Calculated properties

According to r2SCAN+rVV10, tetragonal Sr2LaO3 (space group I4/mmm) has a surface energy of the most stable facet and termination of 0.57 J m⁻² and an electron work function for the energetically most favorable surface orientation and termination of 3.13 eV.

According to DFT-r2SCAN, tetragonal CsSc6Fe2Os2Te2 (space group P4/mmm) has a surface energy of the most stable facet and termination of 0.24 J m⁻² and an electron work function for the energetically most favorable surface orientation and termination of 1.05 eV.

At the r2SCAN+rVV10 level, monoclinic BaHf6N8 (space group P2/c) shows a surface energy of the most stable facet and termination of 0.83 J m⁻².

At the DFT-r2SCAN level, monoclinic ordered TiGe0.25Si0.75 (space group P21/m) shows a surface energy of the most stable facet and termination of 1.21 J m⁻², an electron work function for the energetically most favorable surface orientation and termination of 4.37 eV and a Si fraction of the lowest-energy surface in top view of 0.00 %.

At the DFT-r2SCAN level, hexagonal Th5Sn3 (space group P63/mcm) shows a surface energy of the most stable facet and termination of 1.14 J m⁻².

At the DFT-r2SCAN level, La3CO2 (space group P-3m1) shows a surface energy of the most stable facet and termination of 0.39 J m⁻² and an electron work function for the energetically most favorable surface orientation and termination of 3.35 eV.

At the DFT-r2SCAN level, monoclinic SrY3Sc4S8 (space group P2/m) shows a surface energy of the most stable facet and termination of 0.53 J m⁻² and an electron work function for the energetically most favorable surface orientation and termination of 1.99 eV.

According to DFT-r2SCAN, orthorhombic Sr4NiPd3B4N4 (space group Pccm) has a surface energy of the most stable facet and termination of 0.62 J m⁻² and an electron work function for the energetically most favorable surface orientation and termination of 1.32 eV.

According to DFT-r2SCAN, tetragonal Ni9Pt (space group P4/m) has a surface energy of the most stable facet and termination of 2.01 J m⁻², an electron work function for the energetically most favorable surface orientation and termination of 4.90 eV and a Pt fraction of the lowest-energy surface in top view of 10 %.

According to DFT-r2SCAN, Sc5MgAl4 (space group P4/mmm) has a surface energy of the most stable facet and termination of 0.86 J m⁻², an electron work function for the energetically most favorable surface orientation and termination of 3.12 eV and an Al fraction of the lowest-energy surface in top view of 0.00 %.

At the DFT-r2SCAN level, Y3O4 (space group R-3m) shows a surface energy of the most stable facet and termination of 0.56 J m⁻².

According to DFT-r2SCAN, tetragonal Ba2LaAc2AsS4 (space group I4/mmm) has a surface energy of the most stable facet and termination of 0.35 J m⁻² and an electron work function for the energetically most favorable surface orientation and termination of 1.25 eV.